With optB88-vdW//r2SCAN+rVV10, we obtain for tricarbonyl(trimethylenemethane)ruthenium adsorbed on a full inhibitor layer of butanethiol (bound by BuSH → C4H9S* + ½ H2; 6.1 per nm²) on bare W(110) (1.48 nm² cell) (remark: not checked against measurements) an adsorption energy of the intact molecule, negative when bound of -0.42 eV.

With transition-state theory on r2SCAN+rVV10, we obtain for the reaction MoOCl4 → MoOCl3* + Cl* at a full inhibitor layer of 3-hexyne (bound by hexyne → C6H9* + ½ H2; 2.8 per nm²), less one molecule per cell, on bare TiN(100) (1.78 nm² cell, gas at 10 Pa) (remark: not checked against measurements; its electronic state is in doubt; with estimated vibrations) an E$_{a}$(from adsorbed state, 400 °C) in the Arrhenius rate law of 0.68 eV, a log₁₀ of the Arrhenius prefactor for the surface reaction starting from the adsorbed state, in s⁻¹, at 400 °C of 13.2, a log10 of the rate constant from the adsorbed state in s⁻¹ at 400 °C of 8.1, a log10(k$_{rev}$/s⁻¹) at 400 °C of 11.4 and a base-10 logarithm of the per-site forward rate in s⁻¹ at 400 °C, assuming no reverse reaction of 4.1.

With transition-state theory on optB88-vdW//r2SCAN+rVV10, we obtain for the reaction SiCl4 → SiCl3* + Cl* on Si$_{0.5}$Ge$_{0.5}$(100)-p(2×2) (bare surface, buckled dimers) (1.22 nm² cell, gas at 10 Pa) (remark: r2SCAN+rVV10 missed its lab check on sticking probabilities; a lower path may exist; one random arrangement of the alloy; the saddle covers only part of the step) an E$_{a}$(from adsorbed state, 250 °C) in the Arrhenius rate law of 0.42 eV.

Calculations on MoCl5 adsorbed on a full inhibitor layer of acetic acid (bound by AcOH + OH* → C2H3O2* + H2O; 3.4 per nm²) on a-WO$_{3}$ surface (4.1 OH nm⁻²) representing the native oxide of tungsten (1.46 nm² cell) with r2SCAN+rVV10 (remark: one patch of a glass that a learned potential made) yield a shortest Mo–O distance between the molecule and an inhibitor (Mo in the molecule, O in the inhibitor) of 2.16 Å, a precursor Mo height relative to the top of the undisturbed layer (highest heavy atom) of 1.0 Å and a net QTAIM (Bader) charge of the adsorbed species of -0.08 e.

Calculations on Mo(CO)6 adsorbed on HfO$_{2}$ (amorphous, bare surface) (1.19 nm² cell) with HSE06-D3(BJ)//r2SCAN+rVV10 (remark: not checked against measurements; one patch of a glass that a learned potential made) yield an adsorption energy of the intact molecule, negative when bound of -1.21 eV.

With transition-state theory on optB88-vdW//r2SCAN+rVV10, we obtain for MoCl5 adsorbed on a full inhibitor layer of aniline (bound by aniline + OH* → C6H6N* + H2O; 3.3 per nm²) on hydroxylated (0001) face of hexagonal La$_{2}$O$_{3}$ at an areal OH density of 10.0 nm⁻² (1.20 nm² cell, gas at 10 Pa) (remark: not checked against measurements; the adsorbed precursor is ionized, so this holds only at about one per cell; the slab has a lower form; the surface has many forms, and lower ones may exist; with estimated vibrations) a common logarithm of the fraction of sites occupied by the intact molecule at equilibrium at 400 °C, disregarding reactions of -5.4.

Calculations on H2 adsorbed on a full inhibitor layer of CF3COOH (bound by CF3COOH + OH* → C2O2F3* + H2O; 3.4 per nm²) on OH-terminated amorphous SiO$_{2}$ (4.1 OH nm⁻²) (1.45 nm² cell) with optB88-vdW//r2SCAN+rVV10 (remark: r2SCAN+rVV10 missed its lab check on layers' densities and losses; one patch of a glass that a learned potential made; the slab has a lower form) yield an adsorption energy of the intact molecule, negative when bound of -0.17 eV.

With transition-state theory on r2SCAN+rVV10, we obtain for the reaction [C6H6N]* + SiH(NMe2)3 → NMe2* + [C6H6N]SiH(NMe2)2 (SiH(NMe2)3 = tris(dimethylamino)silane) at a full inhibitor layer of aniline (bound by aniline → C6H6N* + ½ H2; 5.4 per nm²) on bare Cu(111) slab (1.48 nm² cell, gas at 10 Pa) (remark: not checked against measurements; a higher saddle may lie on the way; a surface atom is drawn up, over an unknown barrier; an inhibitor lifts off the surface, over an unknown barrier; from a constrained structure, not a true saddle; with estimated vibrations) a log10(r$_{net}$ / s⁻¹) per site at 150 °C, competing reactions neglected of -25.6, a log10(r$_{net}$ / s⁻¹) per site at 250 °C, competing reactions neglected of -21.2 and a log10(r$_{net}$ / s⁻¹) per site at 350 °C, competing reactions neglected of -18.1.

With r2SCAN+rVV10, we obtain for the reaction Hf(MeCp)2Me(OMe) → C14H19HfO* + H* (by C-H scission; Hf(MeCp)2Me(OMe) = methoxo(methyl)bis(methylcyclopentadienyl)hafnium) on bare Ru(0001) slab (1.01 nm² cell) (remark: this method missed its lab check on barriers; crowded by its periodic images; other bonds change too; the adsorbed molecule has a nearly broken bond) an E$_{a}$ from the adsorbed state of 0.14 eV.

Calculations on the reaction N-H* + Hf(NMe2)4 → N-Hf(NMe2)3* + HNMe2 (Hf(NMe2)4 = tetrakis(dimethylamido)hafnium) on (0001) surface of β-Si$_{3}$N$_{4}$ bearing 6.0 Si-H bonds and 6.0 NH groups per square nanometer (1.50 nm² cell) with HSE06-D3(BJ)//r2SCAN+rVV10 (remark: r2SCAN+rVV10 missed its lab check on barriers) yield an E$_{a}$ from the adsorbed state of 0.92 eV and a saddle-point energy relative to the isolated reactants of -0.07 eV.

Calculations on the reaction [C6H5N]H* + Ru(EtCp)2 → [C6H5N]Ru(EtCp)* + EtCpH (Ru(EtCp)2 = bis(ethylcyclopentadienyl)ruthenium) at a full inhibitor layer of aniline (bound by aniline → C6H6N* + ½ H2; 3.9 per nm²), less one molecule per cell, on (110)-oriented Mo with a (2×1) superstructure of O in threefold hollows (one O per two surface Mo atoms) (1.82 nm² cell, gas at 10 Pa) with transition-state theory on r2SCAN+rVV10 (remark: not checked against measurements; from a constrained structure, not a true saddle; with estimated vibrations) yield a log₁₀ of the Arrhenius prefactor for the surface reaction starting from the adsorbed state, in s⁻¹, at 250 °C of 13.5 and a log10 of the rate constant from the adsorbed state in s⁻¹ at 250 °C of -32.2.

Calculations on the reaction Si-H* + Mo(NtBu)2(NMe2)2 → Si-Mo(NtBu)2(NMe2)* + HNMe2 (Mo(NtBu)2(NMe2)2 = bis(tert-butylimido)bis(dimethylamido)molybdenum) on H-terminated Si(100)-(2×1), one H per surface dimer atom (2.36 nm² cell) with HSE06-D3(BJ)//r2SCAN+rVV10 (remark: not checked against measurements) yield a ΔE$_{r}$ for non-interacting reactants going to non-interacting products of -0.80 eV.

With rev-vdW-DF2//r2SCAN+rVV10, we obtain for the reaction SiPh(OMe)3 → SiPh(OMe)2* + OMe* (with one of the surface's OH pulled off it and onto the Si, so that the unit has no bond to the surface; SiPh(OMe)3 = trimethoxy(phenyl)silane) on OH-terminated amorphous Al$_{2}$O$_{3}$ (7.2 OH nm⁻²) (2.22 nm² cell) (remark: not checked against measurements; a product has no bond to the surface, and might desorb; one patch of a glass that a learned potential made; the slab has a lower form) a reaction energy to the adsorbed products, relative to the separated reactants of -1.07 eV.

Calculations on the reaction O-H* + Ru(tmm)(CO)3 → O-Ru(CO)3(tmm·H)* (Ru(tmm)(CO)3 = tricarbonyl(trimethylenemethane)ruthenium) at a full inhibitor layer of (dimethylamino)trimethylsilane (bound by SiMe3(NMe2) + H* → SiC3H9* + C2H7N; 2.5 per nm²) on disordered RuO2 layer on Ru(0001), with 3.8 OH per nm² (a model of ruthenium's native oxide) (1.57 nm² cell, gas at 10 Pa) with transition-state theory on rev-vdW-DF2//r2SCAN+rVV10 (remark: not checked against measurements; a surface atom is drawn up, over an unknown barrier; from a constrained structure, not a true saddle; its electronic state is in doubt; one patch of a glass that a learned potential made; the product can fall back, so it assumes a further step that takes 1 s; the true top may be higher; with estimated vibrations) yield a log10(r$_{net}$ / s⁻¹) per site at 150 °C, competing reactions neglected of -26.8.

With optB88-vdW//r2SCAN+rVV10, we obtain for the reaction Ge-H* + Hf(NMe2)4 → Ge-Hf(NMe2)3* + HNMe2 (Hf(NMe2)4 = tetrakis(dimethylamido)hafnium) on H-terminated Ge(100)-(2×1), one H per surface dimer atom (1.28 nm² cell) (remark: r2SCAN+rVV10 missed its lab check on barriers) an E$_{a}$ from the adsorbed state of 0.25 eV and a saddle-point energy relative to the isolated reactants of -0.60 eV.

With r2SCAN+rVV10, we obtain for the reaction Mo(C6H6)2 → Mo(C6H6)* + C6H6 on amorphous MoO$_{3}$ with 4.1 OH/nm² (model of the native oxide on Mo) (1.46 nm² cell) (remark: not checked against measurements; a structure isn't fully relaxed; one patch of a glass that a learned potential made; other bonds change too) a ΔE$_{r}$ for non-interacting reactants going to non-interacting products of -1.45 eV.